Calculated properties

When Er3CuSnS7 (space group P63) is calculated with DFT (r2SCAN), the stiffness matrix element C11 is 118 GPa, the stiffness matrix element C12 is 44.7 GPa, the stiffness matrix element C13 is 48.8 GPa, the stiffness matrix element C33 is 89.0 GPa and the stiffness matrix element C44 is 31.2 GPa.